When Zr₄Hf₃N₇ (space group C2/m) is calculated with PET-MAD-S 1.6 (machine-learned potential), the incompressibility is 215 GPa.
We ran MACE-MPA-0 (machine-learned potential) on Ba₁₀InAl₁₀Sn (space group Pmm2) and found that its incompressibility is 30 GPa.
We ran DFT (PBE) on ordered PtGe₀.₅Si₀.₅ (space group P2₁/m) and found that its incompressibility is 152 GPa.
We ran PET-MAD-S 1.6 (machine-learned potential) on Al2AsSb (space group R3m) and found that its incompressibility is 58 GPa.
We ran PET-MAD-S 1.6+D3(BJ) (machine-learned potential) on Al4PAs2Sb (space group Cm) and found that its incompressibility is 67 GPa.
When HgH2 (space group P42/mnm) is calculated with PET-MAD-S 1.6 (machine-learned potential), the incompressibility is 6 GPa.
When NaYZr2O6 (space group Fm-3m) is calculated with DFT (PBE), the incompressibility is 161 GPa.
We ran MACE-MPA-0+D3(BJ) (machine-learned potential) on ordered Ta₀.₂₅Nb₀.₇₅Sb (space group Cm) and found that its incompressibility is 168 GPa.
We ran r2SCAN+D4 on MgO (space group F-43m) and found that its incompressibility is 131 GPa. Experimentally, MgO (Fm-3m) has a bulk modulus of 163 GPa (300 K, adiabatic).
When ScNiBi (space group F4̄3m) (lattice fixed to that of ScNiSb) is calculated with MACE-MPA-0 (machine-learned potential), the incompressibility is 137 GPa.
When YS (space group Fm3̄m) (lattice fixed to that of ScS) is calculated with DFT (PBEsol), the incompressibility is 209 GPa.
When ThFe₂H₂ (space group P6/mmm) is calculated with PET-OMat-S (machine-learned potential), the incompressibility is 109 GPa.